First-principles data

[r2SCAN+U+rVV10] RbAg2VBr6 in P1: conduction-band effective mass = 4.70 m_e
[r²SCAN] Na₂Cr₂AsS₆ in C2/m, No. 12: conduction-band effective mass = 2.30 m_e
[r2SCAN+rVV10] Li₄AuI₅ in R3m, No. 160: conduction-band effective mass = 0.28 m_e
[r²SCAN] Gd3SbO7 in Cmcm: conduction-band effective mass = 0.62 m_e
[r²SCAN] Ba10YBi9O30 in P-1: conduction-band effective mass = 0.74 m_e
[r2SCAN+rVV10] Ba₂HoPaSb₄ in P2/m, No. 10: conduction-band effective mass = 0.40 m_e
[r2SCAN+rVV10] Ba3TaP3O in Pnma: conduction-band effective mass = 0.96 m_e
[r²SCAN] KCe₂CuS₅ in I4/mcm, No. 140: conduction-band effective mass = 17.00 m_e
[r²SCAN] Sr4Ce3NpN8 in R-3m: conduction-band effective mass = 3.70 m_e
[r2SCAN+U] TiNbO4 in I41md: conduction-band effective mass = 1.70 m_e
[r2SCAN+rVV10] C₁₄H₁₄AgClN₄O₆ in C2/c, No. 15: conduction-band effective mass = 2.40 m_e
[r²SCAN] Na₃PdRh₃O₈ in R3̄m, No. 166: conduction-band effective mass = 1.60 m_e
[r2SCAN+rVV10] CsLiHgTe₂ in I4̄m2, No. 119: conduction-band effective mass = 0.17 m_e
[r²SCAN] Li4GaOsO6 in C2: conduction-band effective mass = 6.20 m_e
[r2SCAN+rVV10] YHI₂ in R3m, No. 160: conduction-band effective mass = 0.85 m_e
[r²SCAN] LiSr₂TaN₃F in Pbca, No. 61: conduction-band effective mass = 2.50 m_e
[r2SCAN+rVV10] C10H17N3O4 in P21: conduction-band effective mass = 9.50 m_e
[r²SCAN] CsSiBO₄ in Pna2₁, No. 33: conduction-band effective mass = 0.50 m_e
[r2SCAN+rVV10] C15H22O3 in P1: conduction-band effective mass = 2.40 m_e
[r²SCAN] Na₃MoO₃F₃ in R3, No. 146: conduction-band effective mass = 3.50 m_e
[r²SCAN] Zn3P2S8 in P-3m1: conduction-band effective mass = 1.00 m_e
[r2SCAN+U] Mg4VO5 in I4/m: conduction-band effective mass = 0.38 m_e
[r²SCAN] Cs2SiF6 in Fm-3m: conduction-band effective mass = 0.53 m_e
[r2SCAN+U+rVV10] RbNiI₃ in P6₃/mmc, No. 194: conduction-band effective mass = 4.00 m_e